First-principles data

## AlC2Cr2V (space group P63/mmc, hexagonal), element: C, hole: whole
r²SCAN, with a whole hole results
remark: may be 1 to 2 eV off in a magnet with no gap
first-inflection energy of the carbon K absorption edge with a full 1s core hole: 283.1 eV
position of the first C K-edge XANES peak (full core hole): 285.1 eV
position of the carbon K-edge absorption maximum in the full core-hole (FCH) approximation: 285.1 eV